DFT results

Within r2SCAN+D3(BJ)-ATM, TaSi5C6 [P3m1] is found to have a ΔHf of -0.23 eV/atom.
Cd3 Hg3 S2 Se4 [P3m1] was studied in LDA, where its ΔHf equals -0.39 eV/atom.
Within r²SCAN, F1 H1 La2 S2 [P6̄m2] is found to have a ΔHf of -2.65 eV/atom.
Within MACE-MPA-0 (machine-learned potential), Cd1 S1 Se1 Te2 Zn3 [Cm] is found to have a ΔHf of -0.57 eV/atom.